transition-state theory on rev-vdW-DF2//r2SCAN+rVV10 predicts that the reaction [C6H5N]H* + Ru(EtCp)(NC4H4) → [C6H5N]Ru(NC4H4)* + EtCpH (Ru(EtCp)(NC4H4) = (ethylcyclopentadienyl)(pyrrolyl)ruthenium) at a full inhibitor layer of aniline (bound by aniline → C6H6N* + ½ H2; 5.4 per nm²), less one molecule per cell, on clean Cu(111) surface (1.48 nm² slab cell, gas phase at 10 Pa) (remark: not checked against measurements; a lower path may exist; from a constrained structure, not a true saddle; the final products' energy is unknown; with estimated vibrations) has a log10 of the net turnover frequency in s⁻¹ at 150 °C, neglecting competing reactions of -66.5, a log10 of the net turnover frequency in s⁻¹ at 250 °C, neglecting competing reactions of -54.0 and a log10 of the net turnover frequency in s⁻¹ at 350 °C, neglecting competing reactions of -45.4.

transition-state theory on ωB97M-V//r2SCAN+rVV10 predicts that the reaction O-H* + Al(iBu)3 → O-Al(iBu)2* + isobutane (Al(iBu)3 = triisobutylaluminium) at a full inhibitor layer of (dimethylamino)trimethylsilane (bound by SiMe3(NMe2) + H* → SiC3H9* + C2H7N; 2.8 per nm²) on a-SiO2 with an OH site density of 4.1 sites/nm² (1.45 nm² slab cell, gas phase at 10 Pa) (remark: not checked against measurements; one patch of a glass that a learned potential made; the slab has a lower form; with estimated vibrations) has a log10 of the net turnover frequency in s⁻¹ at 150 °C, neglecting competing reactions of -13.7, a log10 of the net turnover frequency in s⁻¹ at 250 °C, neglecting competing reactions of -11.8 and a log10 of the net turnover frequency in s⁻¹ at 350 °C, neglecting competing reactions of -10.5.

transition-state theory on rev-vdW-DF2//r2SCAN+rVV10 predicts that the reaction O-[C3H9Si]* + HfI4 → O-HfI3* + [C3H9Si]I at a full inhibitor layer of (dimethylamino)trimethylsilane (bound by SiMe3(NMe2) + H* → SiC3H9* + C2H7N; 2.5 per nm²), less one molecule per cell, on a-HfO2 with an OH site density of 6.7 sites/nm² (1.19 nm² slab cell, gas phase at 10 Pa) (remark: not checked against measurements; one patch of a glass that a learned potential made; with estimated vibrations) has a log10 of the net turnover frequency in s⁻¹ at 150 °C, neglecting competing reactions of -4.8, a log10 of the net turnover frequency in s⁻¹ at 250 °C, neglecting competing reactions of -4.3 and a log10 of the net turnover frequency in s⁻¹ at 350 °C, neglecting competing reactions of -3.8.

transition-state theory on optB88-vdW//r2SCAN+rVV10 gives the reaction SiH3(NSi2H6) → SiH3(NSi2H6)* (between the inhibitors) at a full inhibitor layer of aniline (bound by aniline → C6H6N* + ½ H2; 2.7 per nm²) on clean W(110) surface (1.48 nm² slab cell, gas phase at 10 Pa) (remark: not checked against measurements; from a constrained structure, not a true saddle; the inhibitors move aside, over an unknown barrier; the top may be a constrained point on the way into the layer; with estimated vibrations) a log10 of the net turnover frequency in s⁻¹ at 150 °C, neglecting competing reactions of 3.7, a log10 of the net turnover frequency in s⁻¹ at 250 °C, neglecting competing reactions of -0.1 and a log10 of the net turnover frequency in s⁻¹ at 350 °C, neglecting competing reactions of -2.9.